Computed values

triclinic magnesium pyrovanadate, (-111)-oriented surface | r²SCAN | surface formation energy: 0.80 J/m²
PrYO3 (space group Pnma) | r²SCAN | atomic volume: 15.1 Å³ per atom